r²SCAN predicts that Ba1 Ge1 In4 Si2 in P4/mmm (using the BaMg4GeSi2 cell parameters) has a N(E) within ~0.2 eV of E_F of 0.476 states/eV per atom, an elastic stiffness coefficient c11 of 81.27 GPa, an elastic stiffness coefficient c12 of 74.69 GPa, an elastic stiffness coefficient c13 of 92.38 GPa, an elastic stiffness coefficient c33 of 71.55 GPa and an elastic stiffness coefficient c44 of -43.29 GPa.
GGA-PBEsol gives Ni1 Sn2 U2 Zn1 in P-6m2 ((0001)-plane biaxial strain: +3%, cell clamped out of plane) an average distance from each atom to its closest neighbor of 2.819 Å, a minimum distance from Zn to its nearest neighbors of 2.861 Å and a maximum first-shell bond length around zinc of 3.235 Å.
WC predicts that Au1 Ca1 Sb1 in P63mc (+0.8% biaxial strain parallel to (10-10)) has a N(E) within ~0.2 eV of E_F of 0.044 states/eV per atom, a strain energy of 0.883 meV per atom and a mean biaxial stress (tension positive) of 0.758 GPa.
GGA-PBEsol predicts that In3AlN2P2 in Cm has an E_form of -0.14 eV atom⁻¹.